{"formula": "wurtzite ZnO", "sg": "P63mc", "case": "Ru on Zn's site, net spin 5 μB at charge +1 and 4 μB at charge 0", "xc": "r2SCAN meta-GGA", "remark": "one charge would lose its carrier to a band; this method missed its lab check", "charge-state transition level (+1/0) referenced to the VBM [eV]": 1.48, "charge-state transition level (+1/0) under the CBM [eV]": -0.22}
{"formula": "amorphous multicomponent oxide with In, Ga and Zn cations in a mole ratio of 3:1:2", "case": "O atom (neighbours Zn at 1.93 Å (which has 5 O), In at 2.12 Å (5 O), In at 2.14 Å (6 O), In at 2.36 Å (6 O)), quenched, defect-free, sample ID 7, 1 eV broadening applied, energy calibrant: measured ZnO peak", "xc": "r²SCAN with half a core hole", "remark": "such values missed their lab check; a learned potential made the glass", "photon energy at which the O K-edge absorption cross section first reaches 0.25 Mb [eV]": 531.58, "spectral centroid Ec of the oxygen K-edge absorption in the range 528 to 548 eV [eV]": 538.77, "oxygen K-edge absorption peak energy (1st of 4 peaks) [eV]": 533.2, "O K-edge NEXAFS peak energy (2nd peak out of 4) [eV]": 535.0, "energy position of peak 3 of 4 in the O K-edge absorption spectrum [eV]": 539.4, "X-ray absorption peak energy Ep (O K edge, 4th of 4 peaks) [eV]": 546.8}
{"formula": "amorphous multicomponent oxide with In, Ga and Zn cations in a mole ratio of 1:1:4", "case": "Zn atom (bonded to 4 O; 3.38 Å from the defect) at an O vacancy with one H 2.1 Å away (charge -1; as H on metal; the missing O was bonded to 1 Ga and 2 Zn; the metals nearest to the vacant site are Ga at 1.5 Å, Zn at 1.6 Å, Zn at 1.9 Å, Ga at 3.3 Å and Zn at 3.4 Å)", "xc": "r2SCAN meta-GGA", "remark": "such values missed their lab check; a learned potential made the glass; it may ionize in a larger cell; metals trap two of the electrons, and in HSE06 such forms are almost never as stable as charge +1", "C_Q (e²qQ/h) of ⁶⁷Zn [MHz]": -19.6, "ηQ": 0.35}
{"formula": "indium gallium oxide (amorphous, 2 In per 1 Ga)", "case": "In atom (bonded to 5 O at 2.08 to 2.27 Å), undefected host, quenched structure no. 7", "xc": "LAK on r²SCAN geometries", "remark": "such values missed their lab check, which had only other elements; a learned potential made the glass", "¹¹⁵In NQCC (C_Q) [MHz]": -143}
{"formula": "amorphous-phase SrTiO3", "case": "reaction Ti-O + H2 → Ti-H + H-O of one molecule with one Ti-O bond, single site picked for low TS energy, d(Ti–O) = 1.79 Å, attacked Ti coordination 5 O, leaving O coordination 1 Ti + 3 Sr, angles to the bond at that O = 108°, 119°, 131°", "xc": "r²SCAN+rVV10", "remark": "not checked against measurements; a learned potential made the glass; other bonds change too; the search is unsure in glasses with a metal", "energy of the pre-reaction complex relative to the gas-phase molecule and the bare glass [eV]": 0.35}
{"formula": "the gas-phase silylation Sb(N(CH3)2)3 + Si2H6 → Sb(N(CH3)2)2(SiH3) + SiH3N(CH3)2", "xc": "r²SCAN-D4 on a saddle from the learned potential OrbMol-v2", "remark": "not checked against measurements; DFT didn't confirm this saddle", "singlet transition-state energy without ZPE relative to the free reactants [kJ mol⁻¹]": 97.7}
{"formula": "indium zinc oxide (amorphous, 1 In per 5 Zn)", "case": "Zn atom (bonded to 4 O; to 5 O without the defect; 2.56 Å from the defect) at an O vacancy holding two H (charge +2; as one H on metal and a hydroxyl; the missing O was bonded to 4 Zn; nearest metals Zn at 1.7 Å, Zn at 2.0 Å, Zn at 2.2 Å, Zn at 2.6 Å and In at 3.1 Å)", "xc": "r2SCAN meta-GGA", "remark": "not checked against measurements; a learned potential made the glass; includes a lasting rearrangement of the glass; without the cell's charged background, about 0.2 eV higher per unit of positive charge; with the core hole its sign may differ", "initial-state zinc 1s core-electron binding energy minus its mean value in the film without defects [eV]": 0.26, "initial-state zinc 1s core-electron binding energy minus that of the same atom without the defect [eV]": 0.25}
{"formula": "gas-phase dissociation Ti(allyl)Cl3 → Ti(allyl)Cl2 + Cl", "xc": "CCSD(T)//ωB97X-D3(BJ)", "remark": "not checked against measurements; some of this molecule's thresholds have a large triples correction", "BDE(0 K) [eV]": 3.61}
{"formula": "layered hexagonal (held flat) AlN with Hf on 6.25% of the cation sites and compensating vacancies on 2.08% of the cation sites", "case": "clamped to the wurtzite phase's (0001) plane at -3% biaxial strain, one quasi-random Al44Hf3N48 cell", "xc": "r²SCAN+rVV10", "volume per cation [Å^3]": 18.87, "lattice constant ratio (c/a)": 1.544, "σin-plane, mean (+ tensile, − compressive) [GPa]": -50.4}
{"formula": "α-quartz SiO2(10-10) with a vicinal silanol density of 7.6 nm⁻²", "case": "etch step (*O)3Si(OH) + H2O(g) + H2O(g) → (*O)2Si(OH)2 + *OH + H2O(g) (H2O breaking the Si-O back bond, with a second H2O as the proton's relay), periodic slab with a lateral area of 1.31 nm²", "xc": "transition-state theory on rev-vdW-DF2//r²SCAN+rVV10", "remark": "r2SCAN+rVV10 missed its lab check on barriers; a lower path may exist; the products lie above the transition state", "log10 of the forward rate constant (s⁻¹) at 25 °C, starting from the adsorbed reactant": -27.7, "log10 of the forward rate constant (s⁻¹) at 250 °C, starting from the adsorbed reactant": -10.5, "log10 of the forward rate constant (s⁻¹) at 600 °C, starting from the adsorbed reactant": -1.4}
{"formula": "bare (101) surface of anatase TiO2", "case": "reaction MeOH → OMe* + H* (dissociative adsorption), periodic cell with a 1.16 nm² cross section", "xc": "r²SCAN+rVV10", "ZPE(TS) − ZPE(adsorbed reactants) [eV]": -0.16, "vibrational zero-point contribution to the saddle-point energy relative to the reactants at infinite separation [eV]": -0.09, "zero-point energy correction to the adsorption energy before reaction [eV]": 0.07, "ZPE contribution to the product energy relative to the separated reactants [eV]": 0.00}
{"formula": "zinc-blende GaSb", "sg": "F-43m", "case": "Si on Sb's site, charge -1, atom: Ga with 1 Si at 2.43 Å and 3 Sb at 2.68 to 2.69 Å, 2.4 Å from the defect", "xc": "r²SCAN ΔSCF", "remark": "such values missed their lab check, which had only other elements; one k-point can split like atoms by about 0.3 eV", "Ga 2p core-level binding energy shift from the defect-free crystal [eV]": -0.40, "initial-state Ga 2p binding-energy shift with respect to the pristine crystal [eV]": -0.40, "final-state relaxation contribution to the Ga 2p BE shift from the perfect-lattice value [eV]": 0.00}
{"formula": "CH2CCHC(CH2)OH on the Ni/Si-terminated NiSi(010) surface (b < a < c setting)", "xc": "detailed balance with unit sticking on rev-vdW-DF2", "remark": "this method missed its lab check on binding energies", "lg(k_des/s⁻¹) at T = 200 °C": -16.1, "lg(k_des/s⁻¹) at T = 300 °C": -9.9, "lg(k_des/s⁻¹) at T = 400 °C": -5.5}
{"formula": "CH3CH(CH3)OH* → CH3C(CH3)OH* + H* step on an Ru(0001) slab with 1.9 chd per nm² already adsorbed", "case": "1.59 nm² cell, chd: 1,3-cyclohexadiene", "xc": "harmonic transition-state theory on RPBE//rev-vdW-DF2", "remark": "may be too fast, as any rise to the separated fragments isn't counted; the reactant is unbound in this method, so this means little", "log10(k1/s⁻¹), forward step, T = 200 °C": 1.5, "log10(k1/s⁻¹), forward step, T = 300 °C": 3.4, "log10(k1/s⁻¹), forward step, T = 400 °C": 4.8}
{"formula": "AlN(10-10) with one OH adsorbed at each top-layer Al site and one H at each top-layer N site", "case": "F atom (in F6W; bonded to W, and to Al of the surface; one of 2 alike) of reacted WF6 (turned into F6OW (with O from the slab, on Al)), areal coverage of 1.08 per square nanometer", "xc": "r²SCAN+rVV10", "remark": "the surface is metastable, as it has a lower form; other products may be lower", "F-W bond distance [angstrom]": 2.23, "F(adsorbate)-Al(surface) bond distance [angstrom]": 1.98, "z coordinate relative to the highest non-hydrogen atom of the slab without adsorbate [angstrom]": -0.2}
{"formula": "bilayer of MoSiGeN4 (N-Si-N-Mo-N-Ge-N from the bottom) in AbBcBbA BcCaCcB stacking", "case": "stacking sequence read from the bottom up, capital letters denote anions", "xc": "DFT-LDA", "remark": "not checked against measurements", "van der Waals gap (distance between facing atomic planes) [angstrom]": 2.947, "Δφ (electrostatic potential in vacuum, above minus below) [mV]": -938.9, "interlayer shear frequency ωS in the rigid-layer model [cm-1]": 15.1, "rigid-layer breathing mode frequency [cm-1]": 26.0}
{"formula": "(0001)-oriented β-Si3N4 with 6.0 NH2 and 6.0 NH surface species per nm²", "case": "band of the rock of NH2 bonded to Si (one mode per cell) at the reacting site after the step N-H* + SiMe3Cl → N-SiMe3* + HCl, lateral cell size 1.5 nm²", "xc": "rev-vdW-DF2", "remark": "such values missed their lab check in r2SCAN+rVV10; the product may have lower forms", "ω_harm [cm-1]": 865}
{"formula": "reaction Cu(hfac)2(g) + 4 O2(g) + 2 NH3(g) → Cu(s) + Hhfac(g) + 5 CO2(g) + N2(g) + 6 HF(g)", "case": "Hhfac: hexafluoroacetylacetone (enol), hfac: hexafluoroacetylacetonate", "xc": "ωB97M-V with measured sublimation enthalpies", "remark": "this method missed its lab check", "298 K reaction enthalpy [eV]": -19.43}
{"formula": "bare Ta(110)", "case": "surface Ta atom (bonded to 10 Ta, and to 2 Cl of the adsorbate; 0.1 Å above the adsorbate-free surface's top heavy atom; one of 2 alike) beside reacted MoCl5 (split into Mo (on Ta) and 5 × Cl (on Ta)), coverage 0.81 per nm²", "xc": "r²SCAN ΔSCF on r²SCAN+rVV10 geometries", "remark": "its lab check passed, but had no case like this; other products may be lower", "EB(Ta 4f7/2) (EF = 0, calibrated to one experimental line) [eV]": 22.24, "EB(Ta 4f7/2) − EB(substrate Ta 4f7/2) [eV]": 0.68, "initial-state contribution to the substrate-referenced tantalum 4f7/2 binding-energy shift [eV]": 0.77, "Ta 4f7/2 XPS shift due to final-state effects, measured from the substrate's own peak [eV]": -0.09}
{"formula": "hydroxylated bixbyite-type In2O3(111), 3.4 bridging OH/nm²", "case": "etch step *In + *OH + HF(g) + H2O(g) → *In-F + H2O(g) + H2O(g) (HF turning OH into H2O, with H2O as the proton's relay), periodic slab with a lateral area of 1.78 nm²", "xc": "rev-vdW-DF2//r²SCAN+rVV10", "remark": "not checked against measurements", "ΔE_ads of the co-adsorbed reactant pair (negative if favorable) [eV]": -1.67, "energy of the separated products relative to the separated reactants [eV]": -0.38, "relative energy of the adsorbed product state (separated reactants = 0) [eV]": -2.02}
{"formula": "Si on Ga's site with added H near the interface of Si3N4 on the polar faces of GaN", "case": "Ga-face GaN(0001)/Si3N4, interface no. 1, 5.9 Å on the GaN side", "xc": "HISS", "remark": "one site in one model; not checked against measurements", "H binding energy relative to the gas-phase atom (positive when bound, electron chemical potential at the GaN CBM) [eV]": 1.48}
{"formula": "unsupported 8-cation-layer (101) slab cleaved from ferroelectric o-Hf0.5Zr0.5O2 (Pca21)", "case": "polar axis: c, ordering: alternate Hf/Zr planes, supercell: 1×2, O²⁻ transferred from negative to positive face: 1 per 74 Å²", "xc": "one-shot HSE06 on r²SCAN+rVV10 orbitals and geometries", "remark": "not checked against measurements; the k-mesh can miss a band edge", "ionization potential of the positively poled surface [eV]": 7.49, "ionization potential of the negatively polarized surface [eV]": 6.80, "electron affinity χ of the positively poled surface [eV]": 2.34, "E_vac − E_CBM at the negative polar face [eV]": 1.65, "calculated Eg (counting any surface states) [eV]": 5.15}
{"formula": "WSe2, 6 layers, stacking sequence AbA/BcB/CaC/AbA/CaC/AbA", "case": "stacking sequence read from the bottom up, capital letters denote anions", "xc": "optB86b-vdW", "remark": "not checked against measurements; sensitive to the choice of valence shells", "per-interface interlayer cohesive energy [meV Å⁻²]": 24.85}
{"formula": "ferroelectric LiTaO3", "sg": "R3c", "case": "interstitial Ag", "xc": "G₀W₀@r²SCAN + r²SCAN relaxation energies", "remark": "a lower state may be missing; less sure for a partly filled d or f shell; a charge may not be stable; the host's gap is unsure; the guest may have taken a host atom's site; not converged with the cell's size; not checked against measurements", "charge-state transition level (+2/+1) referenced to the VBM [eV]": 1.66}